{"compound": "a free-standing (101) film of 2 cation layers cut from tetragonal (P42/nmc) HfO2", "system": "indexed on a 3.6 × 3.6 × 5.2 Å cell, with 4 H2O taken up on each face per 45 Å² cell", "method": "r²SCAN+rVV10", "remark": "not checked against measurements; it may have no barrier to the lower form; only metastable", "interlayer separation Δz between cation planes 1 and 2 (plane 1 at the surface, two-face average) [Å]": 3.047}
{"compound": "free-standing (210) slab of antipolar orthorhombic (Pbca) Hf0.5Zr0.5O2 with 3 cation layers", "system": "pristine surface, alternating planes of hafnium and zirconium, indexed using lattice parameters 10.0, 5.2 and 5.1 Å", "method": "r²SCAN+rVV10", "remark": "not checked against measurements; it may have no barrier to the lower form; only metastable", "interlayer separation Δz between cation planes 1 and 2 (plane 1 at the surface, two-face average) [Å]": 1.701}
{"compound": "vacuum-separated ZrO2 (101) slab containing 5 cation planes and constructed from the tetragonal structure (space group P42/nmc)", "system": "3.6 × 3.6 × 5.2 Å cell setting, each surface with 1 × (2 N in place of 3 O) per 45 Å² cell", "method": "r²SCAN+rVV10", "remark": "not checked against measurements; it may have no barrier to the lower form; only metastable", "cation interlayer distance d_1,2, counted from the higher-vacuum-level face [Å]": 2.925, "cation interlayer distance d_2,3, counted from the higher-vacuum-level face [Å]": 3.017, "cation interlayer distance d_3,4, counted from the higher-vacuum-level face [Å]": 3.034, "cation interlayer distance d_4,5, counted from the higher-vacuum-level face [Å]": 2.880}